DFT results

According to r2SCAN + one-dimensional multiphonon theory with HSE06 coupling, Ag substituting for In (AgIn) in bixbyite In2O3 (In site with O coordination number 6 and average bond distance 2.19 Å, supercell moment 0 μB for charge 0, 1 μB for charge -1) (remark: depends on where the coupling is taken; such values missed their lab check badly, and real capture can be far faster) has a direct multiphonon capture cross-section at 300 K (electron capture at charge 0) of 3.4e-21 cm². At the HISS + one-dimensional multiphonon theory with HSE06 coupling level, the In-In pair (InSi–InSi) in diamond cubic Si (total magnetic moment 0 μB for q = 0 and 1 μB for q = -1) (remark: such values missed their lab check badly, and real capture can be far faster) shows a direct multiphonon capture cross-section at 300 K (electron capture at charge 0) of 2.3e-17 cm². According to HISS + one-dimensional multiphonon theory with HSE06 coupling, the Ta-H pair (Ta_Hf–H_i) in monoclinic HfO2 (space group P21/c, No. 14) (net spin moment: 1 μB for charge +1, 0 μB for charge 0, metastable defect configuration for charge +1) (remark: one charge is never the lowest (negative U); a lower electronic state was found; one vibration describes it poorly; the host also self-traps holes; such values missed their lab check badly, and real capture can be far faster) has a direct multiphonon capture cross-section at 300 K (hole capture at charge 0) of 4.7e-19 cm². At the HSE06 + one-dimensional multiphonon theory level, Al on Ga's site next to a vacancy of N in wurtzite GaN (space group P63mc) (net spin 0 μB at charge +3 and 1 μB at charge +2) (remark: one charge is never the lowest (negative U); the pair isn't bound at some charges; other routes probably dominate; the repulsion is overstated; depends on where the coupling is taken; such values missed their lab check badly, and real capture can be far faster) shows a direct multiphonon capture cross-section at 300 K (hole capture at charge +2) of 8.6e-22 cm², a direct multiphonon capture cross-section at 150 K (hole capture at charge +2) of 3.9e-23 cm², a direct multiphonon capture cross-section at 450 K (hole capture at charge +2) of 3.4e-21 cm², a direct multiphonon capture coefficient at 300 K (hole capture at charge +2) of 8.6e-15 cm³/s and an activation energy of the capture cross-section near 300 K (hole capture at charge +2) of 0.10 eV.